Calculated properties

We ran DFT (r2SCAN) on an O atom (bonded to 1 In, 1 Ga and 2 Zn; 3.23 Å from the defect) at an O vacancy (charge 0; the missing O was bonded to 1 In and 2 Zn; nearest metals Zn at 1.9 Å, In at 1.9 Å, Zn at 2.3 Å, Ga at 2.8 Å and Ga at 3.0 Å) in amorphous form of InGaZnO$_4$ (remark: not checked against measurements; a learned potential made the glass; with the core hole its sign may differ) and found that its initial-state oxygen 1s core-electron binding energy minus its mean value in the film without defects is -0.13 eV and its initial-state O 1s core-level shift (CLS) from the same atom's binding energy in the pristine structure is 0.10 eV.